* monoclinic Cu2GaInMgS5 in Cm: HSE06 hybrid DFT avg. distance from In to its 4 NNs 2.468 Å, avg. distance from Ga to its 4 NNs 2.317 Å
* monoclinic Bi2In3P2Tl in C2: r2SCAN meta-GGA avg. distance from In to its 4 NNs 2.744 Å, avg. distance from Tl to its 4 NNs 2.803 Å
* monoclinic Cu2In2MgS5 in Cm: HSE06 hybrid DFT avg. distance from In to its 4 NNs 2.479 Å
* monoclinic ordered InP0.8Sb0.2 in Cm: HSE06 hybrid DFT avg. distance from In to its 4 NNs 2.612 Å
* Cs2InGaSe4 in C2: r2SCAN meta-GGA avg. distance from In to its 4 NNs 2.592 Å, avg. distance from Ga to its 4 NNs 2.435 Å
* orthorhombic AlBGaInSb4 in P222: r2SCAN meta-GGA avg. distance from In to its 4 NNs 2.771 Å
* diindium pentatelluride(I) in Cc: r2SCAN+D3(BJ) avg. distance from In to its 4 NNs 2.830 Å
* monoclinic ordered Al0.5In0.5P0.25As0.25Sb0.5 in Cm: r2SCAN meta-GGA avg. distance from In to its 4 NNs 2.709 Å, avg. distance from Al to its 4 NNs 2.563 Å